r2SCAN+rVV10 run on 4-atom Co cluster on the bare m-ZrO2(-111) surface, lowest-energy flat-lying configuration finished: shortest Co-Co distance within the cluster = 2.27 Å, shortest distance to a surface O atom = 1.87 Å, net Bader charge on the cluster = 0.53 e, net Hirshfeld spin moment on the cluster = 8.1 μB, adhesion energy against the free cluster frozen in this shape (positive if bound) = 5.38 eV